HfSn2S5Se (Cm) | rev-vdW-DF2 (remark: doubtful) | harmonic mean of the directional hole effective masses: 0.370 m0
CdGe2Br6 (C2/m) | r2SCAN+rVV10 | harmonic mean of the directional hole effective masses: 1.463 m0 | median ħω of optical transitions: 5.610 eV